DFT results

In2GaSb3 (No. 44), (010) surface, 6.8 Å film / r2SCAN / electron affinity (EA) 4.45 eV
Ta2NiGe (P21/m), (010) surface, 5.4 Å film / HSE06 / electron affinity (EA) 4.13 eV